Computed values

Crystal & Symmetry & System & Theory & Density of states within about 0.4 eV of the Fermi level [states/eV per atom] \\
\hline
monoclinic ordered Sn0.125Ge0.75Si0.125 & Cm, no. 8 & antimony incorporated on the germanium sublattice (site 4 of 12), 1 out of 36 & HSE06 hybrid DFT & 0.114 \\
monoclinic Zr5SnSb2 & C2/c, no. 15 & indium incorporated on the tin sublattice, 1 out of 4 & r2SCAN+SOC & 0.713 \\
trigonal SnPt2SSe5 & P3m1, no. 156 & neutral sulfur-site vacancy, supercell of 36 atoms & rVV10 & 0.278 \\
orthorhombic Pt3AgCu8 & Pmmm, no. 47 & cadmium incorporated on the copper sublattice (site 4 of 5), 1 out of 32 & r2SCAN meta-GGA & 0.386 \\
SrNiSi2 & P21/m & - & r2SCAN meta-GGA & 0.428 \\
tetragonal La2Sc2Ge2N & I4/mmm, no. 139 & neutral lanthanum antisite on the scandium site, supercell of 35 atoms & HSE06 hybrid DFT & 0.466 \\
tetragonal ordered W0.75Mo0.25Si2 & P4/mmm, no. 123 & - & HSE06 hybrid DFT & 0.068 \\
hexagonal ScAgZn4 & P63mc, no. 186 & - & r2SCAN+SOC & 0.480 \\